[r2SCAN+rVV10] InSb3F18 [P-3c1, trigonal]: Bader volume averaged over In sites = 11.1 Å3, Bader volume averaged over Sb sites = 8.4 Å3, Bader volume averaged over F sites = 14.3 Å3
[r2SCAN+rVV10] Li6VAt8 [Fm-3m]: Bader volume averaged over Li sites = 4.3 Å3, Bader volume averaged over V sites = 14.6 Å3, Bader volume averaged over At sites = 52.2 Å3